Simulation summary

We ran LAK on Pb4CdS3Se2 (R3m, #160) and found that its hole conductivity effective mass (directional harmonic mean) is 0.271 m₀.
When MgP4O8 (P-1, #2) is calculated with PBEsol (remark: doubtful), the hole conductivity effective mass (directional harmonic mean) is 1.854 m₀.
We ran PBEsol on ordered Mg0.5Hg0.5S (P-4m2, #115) and found that its hole conductivity effective mass (directional harmonic mean) is 0.342 m₀, its Hill-averaged shear modulus G_H is 16.66 GPa, its VRH Young's modulus is 45.66 GPa, its relative total energy (R-3m phase taken as zero) is -34.93 meV/atom and its polycrystalline Poisson's ratio ν (Hill average) is 0.370.
We ran PBEsol on KIrSe2 (R3m) and found that its hole conductivity effective mass (directional harmonic mean) is 0.919 m₀, its Hill-averaged shear modulus G_H is 32.33 GPa, its VRH Young's modulus is 82.71 GPa, its c11 is 136.2 GPa and its c12 is 50.08 GPa.
We ran HSE12s+SOC on MgTa2O6 (C2/m, #12) (remark: doubtful) and found that its hole conductivity effective mass (directional harmonic mean) is 2.335 m₀.
We ran mBEEF on ZnTaNO2 (I4/mcm, #140) and found that its hole conductivity effective mass (directional harmonic mean) is 0.383 m₀.
When ordered GaInTe2.5Se0.5 (Cm, #8) is calculated with r2SCAN+D4+SOC, the hole conductivity effective mass (directional harmonic mean) is 0.567 m₀.
When Ca4ZnSe5 (I-4m2, #119) is calculated with PBEsol, the hole conductivity effective mass (directional harmonic mean) is 1.465 m₀, the Hill-averaged shear modulus G_H is 4.84 GPa, the VRH Young's modulus is 13.92 GPa, the c11 is 52.54 GPa and the c12 is 23.19 GPa.
We ran PBEsol on SrV2O6 (C2/m) (remark: doubtful) and found that its hole conductivity effective mass (directional harmonic mean) is 7.161 m₀.
We ran PBEsol on ordered Mg0.2Cd0.8Se0.4Te0.6 (R3m, #160) and found that its hole conductivity effective mass (directional harmonic mean) is 0.193 m₀, its Hill-averaged shear modulus G_H is 13.82 GPa, its VRH Young's modulus is 37.49 GPa, its c11 is 66.19 GPa and its c12 is 33.82 GPa.
When Tl2CaF4 (I4/mmm, #139) is calculated with EV93 (remark: doubtful), the hole conductivity effective mass (directional harmonic mean) is 2.399 m₀.
We ran r2SCAN on Rb2CdF2Br2 (I4/mmm, #139) (remark: doubtful) and found that its hole conductivity effective mass (directional harmonic mean) is 2.169 m₀.
We ran r2SCAN+D3(BJ)-ATM on Ca2CdO3 (Immm, #71) and found that its hole conductivity effective mass (directional harmonic mean) is 1.568 m₀.
When Rb4BeP2 (R-3m, #166) is calculated with TASK, the hole conductivity effective mass (directional harmonic mean) is 2.506 m₀.
When InAlBAs3 (Pmn21, #31) is calculated with r2SCAN, the hole conductivity effective mass (directional harmonic mean) is 0.156 m₀, the Hill-averaged shear modulus G_H is 48.15 GPa, the VRH Young's modulus is 119.9 GPa, the polycrystalline Poisson's ratio ν (Hill average) is 0.245 and the empirically estimated Vickers hardness is 7.271 GPa.
When ordered Ga0.4Sc0.4Al0.2N (R3m, #160) is calculated with BEEF-vdW, the hole conductivity effective mass (directional harmonic mean) is 0.665 m₀.
When RbK2TlCl4 (P2/m) is calculated with vdW-DF-cx (remark: doubtful), the hole conductivity effective mass (directional harmonic mean) is 1.775 m₀.
We ran TASK on ordered Sc0.4Al0.6N (Imm2, #44) (remark: doubtful) and found that its hole conductivity effective mass (directional harmonic mean) is 3.704 m₀.
We ran r2SCAN+D3(BJ) on FrKBr2 (R-3m, #166) and found that its hole conductivity effective mass (directional harmonic mean) is 1.357 m₀.
We ran HSE06 on Li2AgGa3O6 (C2/m) and found that its hole conductivity effective mass (directional harmonic mean) is 1.633 m₀ and its maximum phonon frequency at Γ (simulation cell) is 717.7 cm^-1.
When Sn2ZrS4Se2 (P3m1, #156) is calculated with vdW-DF-cx, the hole conductivity effective mass (directional harmonic mean) is 0.351 m₀.
When AgCuAl2O4 (P-6m2, #187) is calculated with vdW-DF-cx (remark: doubtful), the hole conductivity effective mass (directional harmonic mean) is 7.096 m₀.
When LaLuS3 (Cmcm, #63) is calculated with rev-vdW-DF2, the hole conductivity effective mass (directional harmonic mean) is 0.555 m₀.
We ran SOGGA on KNa2POS3 (Cm) and found that its hole conductivity effective mass (directional harmonic mean) is 1.235 m₀.